Simulation summary

Task: estimate the PET-MAD-S 1.6 (machine-learned potential) result for WTeCrMoO12 (space group #75) (remark: doubtful: the cell and its end members may not have kept one structure).
Answer: ΔH_mix relative to WTeMo2O12 (P4) and WTeCr2O12 (P4) 21.75 meV per atom